Ca7Mg2N6 [No. 12] was studied in r2SCAN shifted to the HSE06 gap, where its real part of the refractive index for E ∥ b at 589 nm equals 2.44, its refractive index at 589 nm in a direction 31° from the a axis equals 2.51 and its n (λ = 589 nm, E at 27° to c) equals 2.68.

Within r2SCAN+rVV10, C16H11NO2 [No. 2] is found to have an EFG Vzz (N) of -7.96 ×10²¹ V/m², an asymmetry parameter of the electric field gradient at N of 0.22, a N quadrupolar coupling magnitude of 3.93 MHz and a highest pure quadrupole resonance frequency of nitrogen of 3.16 MHz.